{"compound": "GeSi3", "space_group": "Amm2", "system": "neutral Ge on the Si site (next to 4 Si), biaxially strained by +0.75% in the (11-20) plane, cell of 32 atoms", "method": "HSE06@PBE", "computed widest gap near the Fermi level [eV]": 0.808, "computed gap between filled and empty levels [eV]": 0.808}